Simulation summary

When the reaction N2H4* → 2 NH2* on Mo(110) precovered with 7.1 CO per nm² (1.12 nm² cell) is calculated with r²SCAN+rVV10//rev-vdW-DF2 (remark: the same calculation in rev-vdW-DF2 missed its lab check on clean surfaces' barriers; any barrier to entering the layer is left out), the E_TS relative to the gas-phase reactant is -1.65 eV. We ran RPBE//rev-vdW-DF2 on the elementary step Ru(C2H5)Cp(CO)2* → Ru(CH3CH)Cp(CO)2* + H* on the Ru(101̄5) surface precovered with 8.9 NH species per nm² (1.69 nm² cell) and found that its E_TS relative to the gas-phase reactant is 1.72 eV.